| Formula | Space group | Case | Theory | Calculated E_g^dir [eV] | observed |
|---|---|---|---|---|---|
| α-Rh2O3 | - | - | HSE06 | 2.677 | Rh2O3 (III, Pbca): band gap 1.2 eV |
| hexagonal AlB2N3 | P63/mmc, #194 | - | PBE0@PBE | 4.598 | - |
| orthorhombic ordered W0.25Mo0.75Te2 | Imm2, #44 | 6 GPa | HSEsol | 1.267 | - |
| TaNbO5 | Pm | +2% uniaxial strain along [100] | HSE06@PBE | 4.500 | - |